r²SCAN gives rhombohedral Y4Ti3SnO14 in R-3m, #166 a density of 5.31 g/cm³, an energy above competing phases of 10 meV/atom and a cohesive energy of 6.79 eV/atom.
r²SCAN predicts that orthorhombic Hf3N2 in Immm, #71 has a density of 13.43 g/cm³, an energy above competing phases of 73 meV/atom, a cohesive energy of 7.27 eV/atom and a states at Fermi level of 0.42 per eV per atom.
r2SCAN+rVV10 predicts that orthorhombic Ca2ZnP2 in Cmc21, #36 has a density of 3.17 g/cm³, an energy above competing phases of -62 meV/atom and a cohesive energy of 3.80 eV/atom.
r2SCAN+rVV10 predicts that Hg2Cd2ZnSe5 in I-4m2 has a density of 6.60 g/cm³, an energy above competing phases of 23 meV/atom and a cohesive energy of 2.47 eV/atom.
r²SCAN gives Ta2NbOs in Fm-3m a density of 16.08 g/cm³, an energy above competing phases of 3 meV/atom, a cohesive energy of 7.98 eV/atom and a states at Fermi level of 0.45 per eV per atom.
r²SCAN gives CrB-type scandium monosilicide in Cmcm, #63 a density of 3.36 g/cm³, an energy above competing phases of -79 meV/atom, a cohesive energy of 5.21 eV/atom and a states at Fermi level of 0.49 per eV per atom. Measurements on ScSi (Cmcm) find a density of 3.363 g/cm³ (X-ray).
r2SCAN+rVV10 predicts that monoclinic Tl5Cu14Se10 in C2/m, #12 has a density of 7.94 g/cm³, an energy above competing phases of 19 meV/atom, a cohesive energy of 3.58 eV/atom and a states at Fermi level of 0.26 per eV per atom.
r²SCAN gives Ti3CBi in Cmcm a density of 7.49 g/cm³, an energy above competing phases of -9 meV/atom, a cohesive energy of 5.38 eV/atom and a states at Fermi level of 0.57 per eV per atom.
GGA-PBEsol gives orthorhombic GaHf23N12 in Pmm2, #25 a density of 13.30 g/cm³, an energy above competing phases of 115 meV/atom and a states at Fermi level of 0.43 per eV per atom.
r2SCAN+rVV10 predicts that orthorhombic CaSn2O3 in Pnma, #62 has a density of 5.02 g/cm³, an energy above competing phases of 110 meV/atom and a cohesive energy of 4.96 eV/atom.
r²SCAN predicts that orthorhombic Rb2CuTaS4 in Fddd, #70 has a density of 3.95 g/cm³, an energy above competing phases of -13 meV/atom and a cohesive energy of 4.41 eV/atom.
r²SCAN gives cubic Pr12Ni6In in Im-3, #204 a density of 6.89 g/cm³, an energy above competing phases of -11 meV/atom and a states at Fermi level of 0.85 per eV per atom.
r²SCAN gives MoB-type tungsten monoboride a density of 15.63 g/cm³, an energy above competing phases of -62 meV/atom, a cohesive energy of 7.46 eV/atom and a states at Fermi level of 0.28 per eV per atom. Measurements on it find a density of 16 g/cm³ (α, tetragonal, theoretical density) and a cohesive energy of 7.73 eV per atom (tetragonal, atomization energy from thermochemical data at 298 K).
r2SCAN+rVV10 predicts that tetragonal CsCeCuTe4 in P4/nmm, #129 has a density of 6.26 g/cm³, an energy above competing phases of 3 meV/atom, a cohesive energy of 3.76 eV/atom and a states at Fermi level of 0.33 per eV per atom.
r²SCAN predicts that monoclinic SrLaMgNbO6 in Pc, #7 (without spin polarization) has a density of 5.75 g/cm³ and a cohesive energy of 6.42 eV/atom.
r²SCAN gives YBi2O4Br in P4/mmm a density of 7.75 g/cm³, an energy above competing phases of -72 meV/atom and a cohesive energy of 4.83 eV/atom.
r2SCAN+rVV10 gives rhombohedral LiHoS2 in R-3m, #166 a density of 4.95 g/cm³ and an energy above competing phases of -58 meV/atom.
r²SCAN predicts that Y2Ge3O9 in P63/m has a density of 4.43 g/cm³, an energy above competing phases of 103 meV/atom and a cohesive energy of 5.78 eV/atom.
r2SCAN+rVV10 predicts that Ca2AlNbO6 in P21/c has a density of 4.48 g/cm³, an energy above competing phases of -33 meV/atom and a cohesive energy of 6.54 eV/atom.
r²SCAN gives eta-Ti3N2 in R-3m a density of 5.11 g/cm³, an energy above competing phases of 11 meV/atom, a cohesive energy of 6.38 eV/atom and a states at Fermi level of 0.35 per eV per atom.
r²SCAN predicts that Ba3Ir2O9 in R-3c has a density of 7.65 g/cm³, an energy above competing phases of -27 meV/atom and a cohesive energy of 5.19 eV/atom.
r²SCAN predicts that hexagonal PrAgGe in P63mc, #186 has a density of 7.66 g/cm³, an energy above competing phases of -45 meV/atom and a states at Fermi level of 0.12 per eV per atom.
rev-vdW-DF2 gives monoclinic AsS2 in C2, #5 a density of 3.40 g/cm³ and an energy above competing phases of 3 meV/atom.
r²SCAN predicts that tetragonal Ta2Cu in I4/mmm, #139 has a density of 14.70 g/cm³, a cohesive energy of 6.43 eV/atom and a states at Fermi level of 0.692 per eV per atom.
r²SCAN predicts that MgSb2(PO4)2(OH)2 in P1 has a density of 3.73 g/cm³, an energy above competing phases of 70 meV/atom and a cohesive energy of 4.68 eV/atom.
r2SCAN+rVV10 gives monoclinic Bi8PdGe7Se20 in Cm, #8 a density of 6.92 g/cm³, an energy above competing phases of 75 meV/atom and a cohesive energy of 3.28 eV/atom.
r²SCAN gives orthorhombic CaNi5As2 in Immm, #71 a density of 7.21 g/cm³, an energy above competing phases of 69 meV/atom, a cohesive energy of 4.30 eV/atom and a states at Fermi level of 0.65 per eV per atom.
r²SCAN predicts that LaNiGeH in P4/nmm has a density of 6.83 g/cm³, an energy above competing phases of -32 meV/atom, a cohesive energy of 4.45 eV/atom and a states at Fermi level of 0.58 per eV per atom.
r2SCAN+rVV10 gives orthorhombic Sm2In3Sn3 in Pmmm, #47 a density of 8.19 g/cm³, an energy above competing phases of 10 meV/atom and a states at Fermi level of 0.41 per eV per atom.
r²SCAN gives rhombohedral Sb8Te9 in R-3m, #166 a density of 6.13 g/cm³, an energy above competing phases of -2 meV/atom, a cohesive energy of 2.51 eV/atom and a states at Fermi level of 0.01 per eV per atom.
r2SCAN+rVV10 gives orthorhombic NaTe in Pbcn, #60 a density of 4.21 g/cm³, an energy above competing phases of 2 meV/atom and a cohesive energy of 2.67 eV/atom.
r²SCAN gives hexagonal Ti24Al6BC18 in P-62m, #189 (without spin polarization) a density of 4.43 g/cm³, a cohesive energy of 6.53 eV/atom and a states at Fermi level of 0.21 per eV per atom.